DFT results

shorted MIM structure with TiC(001) plates and a (001)-oriented P4mm BaTiO<sub>3</sub> insulator, 17 cation planes thick, ending in BaO, rock-salt TiC strained to fit the film, abrupt single-domain model, at the interface that the polarization points toward by r2SCAN+rVV10 (remark: not checked against measurements; the electrode is strained by up to 8.2%) → areal density of contacts between barium in the film and titanium in the electrode 31.8 per nm², shortest distance from a film barium atom to an electrode titanium atom 3.12 Å, average Ba(film)–Ti(electrode) contact distance 3.87 Å, areal density of contacts between barium in the film and carbon in the electrode 25.4 per nm², shortest distance from a film barium atom to an electrode carbon atom 3.43 Å, average Ba(film)–C(electrode) contact distance 3.43 Å